{"formula": "(101)-oriented alpha-cristobalite SiO₂ with a silanol number of 4.9 OH/nm2 (all single silanols)", "case": "reaction O-Ge(OMe)3* + Te(SiMe3)2 → O-Ge(OMe)2(Te(SiMe3))* + SiMe3(OMe) (ligand swap with a co-reactant; following O-H* + Ge(OMe)4 → O-Ge(OMe)3* + MeOH; the grafted Ge is bonded to one O of the surface), 1.63 nm² cell", "xc": "r2SCAN+rVV10", "remark": "not checked against measurements; a higher saddle may lie on the way", "activation energy from the adsorbed state [eV]": 0.83, "TS energy relative to isolated reactants [eV]": 0.01, "activation barrier for the reverse reaction, starting from the adsorbed products [eV]": 1.69, "overall E_a (max. rise from any state to a later state, incl. desorption) [eV]": 0.83}